First-principles data

stepped Rh(100) surface with a single Nb adatom at a close-packed step by transition-state theory on PBEsol (remark: the same calculation in r2SCAN+rVV10 missed its lab check on barriers; the prefactor is assumed, and may be tenfold off) -> push-out rate per path for descending the step at 25 °C 0.23 s⁻¹, push-out rate per path for descending the step at 100 °C 95 s⁻¹, push-out rate per path for descending the step at 250 °C 92000 s⁻¹, push-out rate per path for descending the step at 400 °C 4.1e+06 s⁻¹
SiO₂(101) (α-cristobalite, 4.9 single silanols/nm²), reaction O-AlMe2* + tBuOH → O-AlMe(OtBu)* + CH4 (co-reactant's ligand exchange; following O-H* + AlMe3 → O-AlMe2* + CH4; the grafted Al is bonded to one O and one OH of the surface), calculated in a cell of 1.63 square nanometers by transition-state theory on HSE06-D3(BJ)//r²SCAN+rVV10 with a ωB97M-V cluster correction (remark: r2SCAN+rVV10 missed its lab check on barriers) -> log10(k_f/s⁻¹) at 100 °C starting from the adsorbed pre-reaction complex 0.8, log10(k_f/s⁻¹) at 200 °C starting from the adsorbed pre-reaction complex 3.3, log10(k_f/s⁻¹) at 300 °C starting from the adsorbed pre-reaction complex 4.9, log10(k_f/s⁻¹) at 400 °C starting from the adsorbed pre-reaction complex 6.1